HISS gives the (11-20) surface of NaYSSe (R3m) (6.0 Å film) an electron affinity of 2.4 eV. r2SCAN+rVV10 predicts that K₂BaMnV₂O₈ (No. 164) has a maximum local spin moment of 4.290 μB. AM05 predicts that substitutional vanadium on the Ge site in orthorhombic CaGeO₃ perovskite (1 in 8) has a net magnetic moment of the simulation cell (spin only) of 1 μB and a maximum local spin moment of 0.908 μB. r²SCAN gives Hg substituting for Ag (site 2 of 3) in Ni2AgIn (P-6m2) (1 in 9) a cell parameter a of 5.081 angstrom, a unit-cell edge length c of 8.827 angstrom, an average distance from the impurity site to the 9 nearest atoms of 2.779 angstrom and a lattice volume change on a per-atom basis of 0.667 %. optB88-vdW predicts that an atomically thin sheet of HfZr₄Se₁₀ (No. 12) (2 layers) has a VBM depth below vacuum of 5.9 eV. BEEF-vdW gives VCo3 (Pm-3m) a density of electronic states g(E) within roughly 0.4 eV on either side of the Fermi level of 1.071 states/eV per atom. HISS predicts that the (100) face of Mg₄NiO₅ (No. 12) (8.6 Å film) has a VBM depth below vacuum of 4.4 eV. HSE06 predicts that RbMgSb (No. 129) has an E_form of -0.7 eV atom⁻¹.